Task: estimate the r²SCAN+rVV10 result for a neutral palladium-on-tellurium antisite (site 3 of 3) in monoclinic PdTa2Te6 (#12) (pure-element reservoirs, 27-atom supercell).
Answer: defect formation energy 1.2 eV

Task: estimate the r²SCAN result for a neutral tin-on-tellurium antisite (next to 6 Sn) in monoclinic Sn4Ge2S3Te3 (#6) (pure-element reservoirs, 24-atom supercell).
Answer: defect formation energy 1.4 eV

Q: What does GGA-PBEsol give for a neutral Sc-on-Au antisite (4-fold site) in SrMg2ScAu4 (R-3m) (32-atom cell, from the pure elements)?
A: The defect formation energy is 1.9 eV.

Task: estimate the PET-MAD-S 1.6 (machine-learned potential) result for a neutral S-on-Zr antisite in Hf2Zr2NbS10 (P-3m1) (45-atom cell, from the pure elements) (remark: doubtful: it includes the strain energy of another functional's geometry).
Answer: defect formation energy 7.0 eV

Q: What does GGA-PBEsol give for the neutral yttrium self-interstitial in hexagonal YH2Cl (#191) (pure-element reservoirs, 32-atom supercell)?
A: The defect formation energy is 0.3 eV.

Task: estimate the GGA-PBEsol result for a neutral tungsten vacancy (next to 8 Ti and 6 W) in orthorhombic TiW (#59) (32-atom host supercell, Ti-rich regime).
Answer: defect formation energy 4.6 eV

Task: estimate the r²SCAN result for a neutral Pt-on-Cu antisite in YPt2Cu2 (I4/mmm) (25-atom cell, from the pure elements).
Answer: defect formation energy -0.2 eV

Q: What does r²SCAN give for a neutral iron vacancy (site 4 of 4) in tetragonal Fe13Co3 (#123) (32-atom host supercell, Co-rich regime)?
A: The defect formation energy is 2.3 eV.

Task: estimate the r²SCAN result for a neutral chlorine vacancy (2-fold site) in a sheet of LiZnCl3 (pure-element reservoirs, 40-atom supercell).
Answer: defect formation energy 3.9 eV

Q: What does r²SCAN give for a neutral strontium vacancy in monoclinic Sr2InTaO6 (#12) (pure-element reservoirs, 30-atom supercell)?
A: The defect formation energy is 9.8 eV.

Task: estimate the MS0 result for a neutral C vacancy in Hf2CSb (P63/mmc) (32-atom cell, from the pure elements) (remark: doubtful: it includes the strain energy of another functional's geometry).
Answer: defect formation energy 2.9 eV

Task: estimate the PET-OMat-S (machine-learned potential) result for a neutral Si-on-W antisite (15-fold site) in W9NiSi6 (C2) (32-atom cell, from the pure elements).
Answer: defect formation energy 1.0 eV

Task: estimate the vdW-DF-cx result for a neutral P vacancy (site 3 of 4) in In7P4Sb3 (P1) (28-atom cell, from the pure elements).
Answer: defect formation energy 2.0 eV

Task: estimate the r²SCAN+SOC result for a neutral interstitial nitrogen atom in tetragonal CaLa2CSn (#123) (pure-element reservoirs, 30-atom supercell).
Answer: defect formation energy -0.5 eV

Task: estimate the r²SCAN result for a neutral iridium vacancy (site 2 of 2) in tetragonal Nb5Ir4Zn (#123) (pure-element reservoirs, 40-atom supercell).
Answer: defect formation energy 3.1 eV

Task: estimate the GAM result for a neutral Rh vacancy (site 4 of 4) in SrLa3Rh8 (R3m) (36-atom cell, from the pure elements) (remark: doubtful: it includes the strain energy of another functional's geometry).
Answer: defect formation energy 2.0 eV

Task: estimate the AM05 result for a neutral copper vacancy (site 2 of 3) in monoclinic Cu4Te2S (#11) (pure-element reservoirs, 28-atom supercell) (remark: doubtful: it includes the strain energy of another functional's geometry).
Answer: defect formation energy 0.6 eV

Task: estimate the SevenNet-l3i5 (machine-learned potential) result for a neutral O vacancy (site 8 of 8) in Sc3Cd2InO8 (Cm) (28-atom cell, from the pure elements).
Answer: defect formation energy 2.8 eV

Q: What does SevenNet-0 (machine-learned potential) give for a neutral interstitial helium atom in rhombohedral CaBi2SnO6 (#146) (pure-element reservoirs, 40-atom supercell)?
A: The defect formation energy is 0.2 eV.

Q: What does HSE give for a neutral magnesium vacancy (site 3 of 4) in tetragonal Mg3Y2 (#123) (40-atom host supercell, Y-rich regime) (remark: doubtful: it includes the strain energy of another functional's geometry)?
A: The defect formation energy is 1.1 eV.

Q: What does r²SCAN+rVV10 give for a neutral cadmium-on-magnesium antisite (site 3 of 3) in monoclinic Mg3CdZn2Te6 (#8) (pure-element reservoirs, 36-atom supercell)?
A: The defect formation energy is 1.0 eV.

Task: estimate the PET-OMat-S (machine-learned potential) result for a neutral interstitial carbon atom in cubic V15Rh (#221) (32-atom host supercell, V-rich regime).
Answer: defect formation energy -0.5 eV

Task: estimate the GGA-PBEsol result for a neutral zirconium vacancy in monoclinic Zr2Mo3Si4 (#14) (pure-element reservoirs, 36-atom supercell).
Answer: defect formation energy 3.1 eV

Q: What does PET-OMAD-S (machine-learned potential) give for a neutral Pt vacancy (site 2 of 3) in La2Pt4ZnGa3 (P-4m2) (30-atom cell, from the pure elements)?
A: The defect formation energy is 1.8 eV.

Task: estimate the PET-MAD-S 1.6 (machine-learned potential) result for the neutral yttrium self-interstitial in monoclinic CaYSc2Se4 (#10) (pure-element reservoirs, 32-atom supercell) (remark: doubtful: the cell, or its vacuum, may be too small for this result).
Answer: defect formation energy 4.3 eV

Task: estimate the HSE result for a neutral calcium vacancy (site 2 of 2) in rhombohedral Ca2IrB (#160) (pure-element reservoirs, 28-atom supercell) (remark: doubtful: it includes the strain energy of another functional's geometry).
Answer: defect formation energy 1.6 eV

Task: estimate the GGA-PBEsol result for a neutral indium-on-ruthenium antisite (next to 6 In and 3 La) in trigonal LaRuIn (#157) (pure-element reservoirs, 27-atom supercell).
Answer: defect formation energy -0.3 eV

Q: What does PET-OMat-S (machine-learned potential) give for a neutral silicon vacancy (next to 2 Co, 2 Ir and 1 Si) in tetragonal La2Ir3CoSi4 (#115) (pure-element reservoirs, 30-atom supercell)?
A: The defect formation energy is 3.0 eV.

Q: What does r²SCAN+rVV10 give for a neutral titanium-on-molybdenum antisite (site 1 of 2) in triclinic WTiMo2Te8 (#1) (pure-element reservoirs, 24-atom supercell)?
A: The defect formation energy is -0.7 eV.

Task: estimate the GGA-PBEsol result for a neutral La vacancy (next to 3 As, 1 Sb and 2 Te) in La4SbAs2Te (P2/m) (32-atom cell, from the pure elements).
Answer: defect formation energy 4.2 eV

Task: estimate the r²SCAN result for a neutral antimony vacancy (site 1 of 2) in monoclinic VSb2Se4 (#12) (pure-element reservoirs, 28-atom supercell) (remark: doubtful: it includes the strain energy of another functional's geometry).
Answer: defect formation energy 0.4 eV

Q: What does BEEF-vdW give for a neutral Ir vacancy (site 1 of 2) in Ti3Nb3Ir2 (Pmm2) (32-atom cell, from the pure elements) (remark: doubtful: it includes the strain energy of another functional's geometry)?
A: The defect formation energy is 5.1 eV.